Simulation summary

Compound  Symmetry  Case  Theory  Remark  Harmonic mean of the directional hole effective masses [m₀]
SrBi₂SnO₆  R3  biaxial ε∥ = -1.6%, (101̄0) plane  r²SCAN  doubtful  4.790
CaTeO₃  P2₁/c  using the SrTeO₃ cell parameters  GGA-PBEsol  -  3.064
Cu₄Al₂InBS₈  C2  -  TM  -  0.899
PbMg₂Se₂Te  Immm  -  r²SCAN  -  0.152